optB88-vdW//rev-vdW-DF2 run on formation of CH3C(CH2)(CH3)NH2* and H* from (CH3)3CNH2* on the Rh(111) slab with EtCp preadsorbed at a surface density of 1.9 nm⁻², simulation cell of 1.57 nm² in the surface plane (remark: the same calculation in rev-vdW-DF2 missed its lab check on clean surfaces' barriers; any barrier to entering the layer is left out) finished: E_TS relative to the gas-phase reactant = -0.34 eV
optB88-vdW//rev-vdW-DF2 run on reaction Ru(dmpd)2* → Ru(dmpd)* + dmpd* on Ru(0001) precovered with 3.8 NH per nm², 1.59 nm² cell, dmpd: 2,4-dimethylpentadienyl (remark: the same calculation in rev-vdW-DF2 missed its lab check on clean surfaces' barriers; the path may rise further; any barrier to entering the layer is left out; only an estimate, as no saddle converged) finished: E_TS relative to the gas-phase reactant = -0.30 eV